Simulation summary

Task: estimate the SevenNet-0 (machine-learned potential) result for NdSH (P4/nmm).
Answer: volume 17.4 Å³/atom

Q: What does PBEsol give for Pb2NI (R-3m)?
A: The calculated band gap is 0.00 eV.

Q: What does PBE+D3(BJ) give for W4As3Te2Cl3 (Pm)?
A: The energy of formation is -0.04 eV/atom.

Q: What does PBEsol give for Rb2Au2Ti2PN3 (Fmm2)?
A: The hole mass (harmonic mean over directions) is 0.540 m_e.

Task: estimate the SevenNet-l3i5 (machine-learned potential) result for W3GaC (Pm-3m).
Answer: energy of formation 0.25 eV/atom

Q: What does HSE06 give for ScAl3O6 (P-3m1) (at 12 GPa)?
A: The calculated band gap is 6.08 eV.

Task: estimate the SevenNet-l3i5 (machine-learned potential) result for RuSi2 (Fm-3m).
Answer: volume 15.3 Å³/atom

Q: What does MACE-MPA-0 (machine-learned potential) give for Rb2WTlF6 (Fm-3m) (remark: without LO-TO splitting)?
A: The top optical phonon is 480 cm-1.

Task: estimate the PET-OMat-S (machine-learned potential) result for RuFe2Pt (P4/mmm) (+1.6% [110] uniaxial strain).
Answer: energy relative to the unstrained cell 2.040 meV/atom and uniaxial stress, positive in tension 3.054 GPa

Q: What does SevenNet-0 (machine-learned potential) give for Gd2TiN3 (Immm)?
A: The shear modulus (Hill average) is 81.46 GPa, the Young's modulus (Hill average) is 209.2 GPa, the Poisson's ratio (Hill average) is 0.284, the longitudinal speed of sound in a polycrystal is 5.666 km/s, the transverse speed of sound in a polycrystal is 3.112 km/s and the elastic Debye temperature is 435.9 K.

Task: estimate the PET-OMat-S (machine-learned potential) result for ZrVSi2 (Pmn21) (remark: without LO-TO splitting).
Answer: top optical phonon 423 cm-1

Q: What does PBEsol give for HfTi3O8 (P2) (+2% [001] uniaxial strain)?
A: The lattice constant a is 4.596 Å, the lattice constant b is 5.533 Å, the lattice constant c is 5.060 Å, the density is 5.810 g/cm³, the mean distance to the nearest neighbour is 1.897 Å and the shortest distance from O to its first shell of neighbours is 1.864 Å.

Task: estimate the HSE06@PBE result for ideal beta-cristobalite SiO2.
Answer: calculated band gap 7.14 eV
In the lab, SiO2 (phase not stated) shows a band gap of 8.95 eV.

Task: estimate the GFN1-xTB (tight binding) result for GeTi3O8 (R3m) (+1.2% biaxial strain in the (0001) plane) (remark: doubtful).
Answer: hole mass (harmonic mean over directions) 2.393 m_e

Q: What does LDA give for Ta3Nb3C2N4 (Pm) (-1.5% biaxial strain in the (010) plane)?
A: The density of states within about 0.4 eV of the Fermi level is 0.239 states/eV per atom.

Q: What does r2SCAN give for Ti3Ni4 (R-3) (+1.12% [11-20]/[1-100] shear strain)?
A: The density of states within about 0.4 eV of the Fermi level is 0.786 states/eV per atom, the energy relative to the unstrained cell is 0.215 meV/atom and the shear stress is 0.471 GPa.